Calculated properties

We ran HSE06 on r2SCAN+rVV10 geometries on zinc-blende-type ZnO alloyed with La, with cation-site fractions of 4.17% La and 2.08% compensating vacancies (stress-free, one quasi-random Zn45La2O48 cell) (remark: not checked against measurements) and found that its energy relative to the wurtzite phase is 21.5 meV per formula unit.

We ran GGA-PBEsol on Al0.67Sc0.33N:Ca,Hf (8.33 and 8.33 cat%, respectively), layered hexagonal structure with the layers fixed flat (stress-free, one quasi-random Al24Sc16Hf4Ca4N48 cell) (remark: not checked against measurements) and found that its energy relative to the wurtzite phase is 23.7 meV per formula unit.